1. Hf1 Se4 Sn1 [P2/m], with the lattice vectors of HfTiSe4: r²SCAN+D3(BJ) mean distance to the nearest neighbour 2.647 Å, mean distance from the Sn site to its 6 nearest neighbours 2.671 Å
2. zinc-blende MgSe [F-43m], +1.2% shear strain between [001] and [110]: r2SCAN mean distance to the nearest neighbour 2.568 Å, shortest distance from Se to its first shell of neighbours 2.568 Å, longest distance from Se to its first shell of neighbours 2.575 Å
3. S1 Se1 Te4 Zr3 [P3m1], under biaxial strain of +2% in the (0001) plane, other dimensions fixed: r²SCAN+rVV10 mean distance to the nearest neighbour 2.799 Å, shortest distance from S to its first shell of neighbours 2.594 Å, longest distance from S to its first shell of neighbours 2.594 Å
4. Ge3 N2 O3 [Cmcm], with the lattice vectors of Ti3N2O3: PBEsol mean distance to the nearest neighbour 1.939 Å, mean distance from the Ge site to its 6 nearest neighbours 1.997 Å
5. Ni2PdSn [I4/mmm], on the lattice of Ni2AuSn: r2SCAN mean distance to the nearest neighbour 2.676 Å, mean distance from the Pd site to its 13 nearest neighbours 2.791 Å
6. F2 O1 Sc2 Se1 [R-3m], with the lattice vectors of Lu2OSeF2: r2SCAN mean distance to the nearest neighbour 2.264 Å, mean distance from the Sc site to its first shell of neighbours 2.272 Å
7. Ca4 Ga5 O13 Sc1 [I-4]: r2SCAN mean distance to the nearest neighbour 1.934 Å, mean distance from Sc to its 4 nearest neighbours 2.004 Å, mean distance from Ga to its 4 nearest neighbours 1.838 Å
8. Pd1 Ru1 Si2 [Fm-3m], with the lattice vectors of RuPdGa2: r2SCAN mean distance to the nearest neighbour 2.622 Å, mean distance from the Si site to its 8 nearest neighbours 2.622 Å
9. Sr2SiF8 [C2/m], +3% uniaxial strain along [001], other dimensions held: HSE06 mean distance to the nearest neighbour 1.940 Å, shortest distance from Si to its first shell of neighbours 1.659 Å, longest distance from Si to its first shell of neighbours 1.722 Å
10. S2 Se2 Si1 Sn1 [C2], with the lattice vectors of GeSiS2Se2: r2SCAN mean distance to the nearest neighbour 2.218 Å, mean distance from the Sn site to its 4 nearest neighbours 2.475 Å
11. Al1 Ga1 P3 Tl1 [P3m1], with the lattice vectors of InGaAlP3: r2SCAN mean distance to the nearest neighbour 2.382 Å, mean distance from the Tl site to its 4 nearest neighbours 2.527 Å
12. N2 Si1 Zn1 [R3m], [1-100], [0001] shear strain component = +6.75%: r2SCAN mean distance to the nearest neighbour 1.771 Å, shortest distance from Zn to its first shell of neighbours 1.930 Å, longest distance from Zn to its first shell of neighbours 2.118 Å
13. AlBN2 [P-4m2], +2% biaxial strain in the (001) plane, other dimensions held: r2SCAN mean distance to the nearest neighbour 1.737 Å, shortest distance from N to its first shell of neighbours 1.668 Å, longest distance from N to its first shell of neighbours 1.855 Å
14. tetragonal AgInS2, [100], [001] shear strain component = +4.5%: HSE06 mean distance to the nearest neighbour 2.497 Å, shortest distance from Ag to its first shell of neighbours 2.570 Å, longest distance from Ag to its first shell of neighbours 2.596 Å
15. CdPbPAs [I212121], on the lattice of CdSnPAs: r2SCAN mean distance to the nearest neighbour 2.565 Å, mean distance from the Pb site to its 4 nearest neighbours 2.627 Å
16. As1 Ba3 Cl3 [Pm-3m], with the lattice vectors of Sr3AsCl3: r2SCAN mean distance to the nearest neighbour 3.045 Å, mean distance from the Ba site to its 6 nearest neighbours 3.045 Å